Computed values

crystal & symmetry & system & method & spin polarisation near the Fermi level [%] & largest spin moment on one atom [μB] \\
\hline
bcc iron(110) & Im$\bar{3}$m, cubic & 8.0 Å thick film & PBE & -4.05 & 2.577 \\